formula, case, theory, remark, vacuum level at the polarization's positive face minus that at its negative face [eV]
"freestanding (101)-oriented HfO2 thin film 8 cation layers thick, cut from the ferroelectric orthorhombic Pca2_1 phase", "polar axis c, at +1.5% biaxial strain, bare", r2SCAN on r2SCAN+rVV10 geometries, not checked against measurements; it may have no barrier to the lower form; only metastable, -1.62